Relaxed structures from a DFT study of N2H4 adsorbed on Mo(110) precovered with 2.3 (EtCp) per nm²

They can include metastable forms and reference structures, such as a clean host or a free molecule. Learned potentials proposed many of the starting structures, and made any amorphous part.

A slab (C28H40Mo100N2), relaxed in rev-vdW-DF2 with the first 50 atoms held:
170
Lattice="13.6343 0 0 -4.5448 12.8545 0 0 0 25" pbc="T T F"
Mo 0 0 6
Mo 2.727 0 6
Mo 5.454 0 6
Mo 8.181 0 6
Mo 10.907 0 6
Mo -0.909 2.571 6
Mo 1.818 2.571 6
Mo 4.545 2.571 6
Mo 7.272 2.571 6
Mo 9.998 2.571 6
Mo -1.818 5.142 6
Mo 0.909 5.142 6
Mo 3.636 5.142 6
Mo 6.363 5.142 6
Mo 9.089 5.142 6
Mo -2.727 7.713 6
Mo 0 7.713 6
Mo 2.727 7.713 6
Mo 5.454 7.713 6
Mo 8.181 7.713 6
Mo -3.636 10.284 6
Mo -0.909 10.284 6
Mo 1.818 10.284 6
Mo 4.545 10.284 6
Mo 7.272 10.284 6
Mo 0.909 1.286 8.226
Mo 3.636 1.286 8.226
Mo 6.363 1.286 8.226
Mo 9.089 1.286 8.226
Mo 11.816 1.286 8.226
Mo 0 3.856 8.226
Mo 2.727 3.856 8.226
Mo 5.454 3.856 8.226
Mo 8.181 3.856 8.226
Mo 10.907 3.856 8.226
Mo -0.909 6.427 8.226
Mo 1.818 6.427 8.226
Mo 4.545 6.427 8.226
Mo 7.272 6.427 8.226
Mo 9.999 6.427 8.226
Mo -1.818 8.998 8.226
Mo 0.909 8.998 8.226
Mo 3.636 8.998 8.226
Mo 6.363 8.998 8.226
Mo 9.089 8.998 8.226
Mo -2.727 11.569 8.226
Mo 0 11.569 8.226
Mo 2.727 11.569 8.226
Mo 5.454 11.569 8.226
Mo 8.181 11.569 8.226
Mo 1.823 2.588 10.407
Mo 7.288 2.581 10.431
Mo 3.632 5.133 10.442
Mo 6.361 5.143 10.433
Mo 11.794 5.138 10.445
Mo 9.074 5.166 10.407
Mo -2.717 7.698 10.448
Mo 2.724 7.707 10.45
Mo 5.445 7.705 10.439
Mo -0.888 10.283 10.448
Mo 7.281 10.283 10.442
Mo 0.91 12.838 10.444
Mo 6.342 12.847 10.446
Mo 8.16 0.008 10.464
Mo -0.898 2.557 10.469
Mo 4.552 2.55 10.476
Mo 10.018 2.571 10.463
Mo 0.888 5.152 10.49
Mo 0 7.714 10.483
Mo 8.169 7.736 10.467
Mo -3.625 10.278 10.473
Mo 1.844 10.257 10.486
Mo 4.564 10.268 10.473
Mo -1.833 12.847 10.463
Mo 9.056 12.844 10.451
Mo 5.412 11.601 12.539
Mo 0.998 1.336 12.634
Mo 3.626 1.272 12.58
Mo -0.067 3.792 12.59
Mo 2.789 3.837 12.597
Mo 10.906 3.844 12.551
Mo 8.181 3.878 12.567
Mo 1.805 6.387 12.634
Mo 4.586 6.459 12.58
Mo 7.264 6.468 12.649
Mo 10.02 6.479 12.606
Mo 0.924 8.93 12.638
Mo 9.124 9.017 12.58
Mo 2.739 11.521 12.568
Mo -2.723 11.591 12.616
Mo -0.012 11.574 12.56
Mo 8.212 11.64 12.624
Mo 6.353 1.253 12.742
Mo 9.076 1.328 12.711
Mo 5.511 3.817 12.655
Mo 3.664 8.949 12.733
Mo 6.419 9.049 12.731
Mo -1.805 9.067 12.71
Mo 11.746 1.254 12.765
Mo -0.944 6.346 12.793
C 10.515 7.96 14.493
C -3.971 12.783 14.521
C 12.695 0.077 14.599
C 0.09 2.219 14.616
C 8.38 2.771 14.609
C 7.16 3.65 14.621
C 11.1 6.547 14.606
C 5.602 6.676 14.62
C 4.414 7.607 14.62
C -0.763 8.127 14.626
C 7.884 1.371 14.718
C 5.992 2.732 14.716
C 6.806 7.555 14.687
C 4.961 8.983 14.726
C 1.177 1.245 14.786
C 12.404 1.529 14.821
N 2.621 4.416 14.835
H 0.846 5.411 14.789
N 1.857 5.646 14.832
C -2.011 8.917 14.819
C 6.444 1.361 14.942
C -1.073 6.682 14.886
C 6.404 8.941 14.938
H 0.177 3.247 15.02
H 3.6 4.673 15.016
H 9.581 8.191 15.033
H 0.18 8.535 15.035
H -3.489 11.897 14.965
H 7.737 7.191 15.142
H 8.491 0.572 15.162
H 5.053 3.033 15.197
H 9.238 3.087 15.208
H 10.571 5.769 15.172
H 4.385 9.796 15.182
H 7.58 12.246 15.232
H 7.193 4.544 15.252
H 5.565 5.812 15.296
H 3.565 7.354 15.261
H -1.137 11.549 15.292
H 2.099 1.377 15.361
H 2.294 3.765 15.566
H 4.678 0.477 15.743
H 2.047 6.218 15.67
H 8.125 10.007 15.69
H 1.518 12.245 15.687
H -0.664 6.194 15.781
C 5.767 0.431 15.91
H 11.341 3.02 15.937
H 6.566 10.801 15.949
H 10.609 1.41 16.005
C 11.575 1.942 16.02
C -2.188 9.803 16.03
C 7.072 9.82 15.963
H -3.202 10.242 15.997
C -1.146 10.899 16.186
H -0.132 10.483 16.293
H -2.176 9.155 16.932
H -1.351 11.524 17.07
C 6.09 0.772 17.372
C 12.285 1.676 17.356
H -0.395 2.222 17.417
H 7.529 8.271 17.437
C 6.994 9.231 17.378
H 12.51 0.604 17.474
H 7.171 0.697 17.564
H 5.779 1.801 17.615
H 5.948 9.052 17.672
H 5.573 0.087 18.061
H 7.444 9.914 18.115
H 11.661 1.988 18.207

A slab (C28H40Mo100N2), relaxed in rev-vdW-DF2 with the first 50 atoms held:
170
Lattice="13.6343 0 0 -4.5448 12.8545 0 0 0 25" pbc="T T F"
Mo 0 0 6
Mo 2.727 0 6
Mo 5.454 0 6
Mo 8.181 0 6
Mo 10.907 0 6
Mo -0.909 2.571 6
Mo 1.818 2.571 6
Mo 4.545 2.571 6
Mo 7.272 2.571 6
Mo 9.998 2.571 6
Mo -1.818 5.142 6
Mo 0.909 5.142 6
Mo 3.636 5.142 6
Mo 6.363 5.142 6
Mo 9.089 5.142 6
Mo -2.727 7.713 6
Mo 0 7.713 6
Mo 2.727 7.713 6
Mo 5.454 7.713 6
Mo 8.181 7.713 6
Mo -3.636 10.284 6
Mo -0.909 10.284 6
Mo 1.818 10.284 6
Mo 4.545 10.284 6
Mo 7.272 10.284 6
Mo 0.909 1.286 8.226
Mo 3.636 1.286 8.226
Mo 6.363 1.286 8.226
Mo 9.089 1.286 8.226
Mo 11.816 1.286 8.226
Mo 0 3.856 8.226
Mo 2.727 3.856 8.226
Mo 5.454 3.856 8.226
Mo 8.181 3.856 8.226
Mo 10.907 3.856 8.226
Mo -0.909 6.427 8.226
Mo 1.818 6.427 8.226
Mo 4.545 6.427 8.226
Mo 7.272 6.427 8.226
Mo 9.999 6.427 8.226
Mo -1.818 8.998 8.226
Mo 0.909 8.998 8.226
Mo 3.636 8.998 8.226
Mo 6.363 8.998 8.226
Mo 9.089 8.998 8.226
Mo -2.727 11.569 8.226
Mo 0 11.569 8.226
Mo 2.727 11.569 8.226
Mo 5.454 11.569 8.226
Mo 8.181 11.569 8.226
Mo -0.897 2.582 10.442
Mo 7.268 2.582 10.43
Mo 9.088 5.123 10.447
Mo 11.808 5.142 10.448
Mo 2.74 7.696 10.422
Mo 5.438 7.716 10.447
Mo 10.889 7.7 10.438
Mo -0.915 10.277 10.404
Mo 7.298 10.288 10.442
Mo 0.894 12.842 10.444
Mo 6.348 12.847 10.437
Mo 2.703 0.017 10.467
Mo 8.164 0.014 10.475
Mo 13.611 0.019 10.457
Mo 1.832 2.571 10.471
Mo 4.55 2.57 10.48
Mo 10.008 2.551 10.477
Mo 3.618 5.141 10.453
Mo 0.911 5.154 10.457
Mo 6.357 5.154 10.464
Mo 0.003 7.721 10.466
Mo 8.171 7.702 10.472
Mo -3.616 10.28 10.451
Mo 1.833 10.258 10.464
Mo 4.548 10.293 10.473
Mo 9.064 1.277 12.546
Mo 0.954 8.984 12.541
Mo -2.756 11.624 12.534
Mo 8.216 11.555 12.527
Mo -0.058 3.811 12.596
Mo 2.805 3.893 12.642
Mo 5.454 3.904 12.556
Mo 8.171 3.87 12.557
Mo -0.968 6.449 12.64
Mo 1.765 6.439 12.623
Mo 7.237 6.418 12.64
Mo 4.604 6.521 12.648
Mo 10.011 6.462 12.64
Mo 6.44 9.052 12.618
Mo -0.004 11.615 12.576
Mo 5.423 11.556 12.586
Mo 11.767 1.224 12.715
Mo 0.895 1.329 12.724
Mo 3.642 1.261 12.745
Mo 6.381 1.323 12.725
Mo 10.921 3.822 12.675
Mo 9.15 8.978 12.697
Mo -1.776 9.058 12.656
Mo 2.646 11.569 12.688
Mo 3.613 8.986 12.775
C 0.061 2.666 14.621
C -1.173 3.545 14.626
C 11.103 6.795 14.638
C 9.917 7.741 14.648
C 5.268 9.771 14.588
C 1.075 11.743 14.632
C -0.115 12.671 14.641
C -0.435 1.264 14.705
C 11.298 2.616 14.708
C 5.868 7.457 14.686
C 4.363 7.598 14.704
C -1.327 7.666 14.698
C 6.403 8.843 14.745
C 2.269 12.608 14.741
C 4.981 1.197 14.761
N 2.631 4.578 14.846
C -3.171 9.125 14.774
C 6.428 1.143 14.943
C 11.758 1.249 14.924
H 3.599 4.925 14.908
H 0.793 5.378 14.87
N 1.758 5.735 14.85
C -1.731 9.036 14.893
C 4.006 9.041 14.865
H 5.365 10.815 14.937
H 7.423 5.907 14.991
H 0.175 0.468 15.147
H 10.341 2.931 15.141
H -0.366 7.336 15.104
H 8.757 10.44 15.119
H 4.408 2.002 15.235
H 1.027 10.818 15.217
H 3.21 12.251 15.18
H 0.866 2.939 15.313
H -1.172 4.407 15.306
H 11.05 5.925 15.303
H 3.788 6.907 15.325
H 9.074 7.463 15.288
H -0.979 12.387 15.253
H 7.237 9.077 15.411
H -1.118 9.803 15.368
H -3.301 11.174 15.379
H 7.041 3.11 15.546
H 5.378 4.673 15.535
C 9.762 10.237 15.534
H 10.014 0.214 15.627
H 8.306 1.894 15.607
H 2.438 3.945 15.639
C 6.624 6.45 15.564
H 3.312 9.384 15.639
H 1.929 6.345 15.666
H 6.964 12.129 15.699
C 7.235 2.062 15.823
C 11.09 0.283 15.867
C 5.789 5.39 16.27
H 7.174 7.027 16.331
H 4.966 5.838 16.848
H 6.413 4.814 16.968
C 9.649 9.936 17.036
H 9.056 9.025 17.214
C 11.27 0.682 17.338
C 6.968 1.837 17.318
H 10.825 1.67 17.534
H -2.99 9.779 17.48
H 12.338 0.736 17.602
H 7.185 0.796 17.602
H 5.913 2.038 17.565
H 9.159 10.768 17.565
H 7.596 2.496 17.938
H 6.244 12.807 18.008
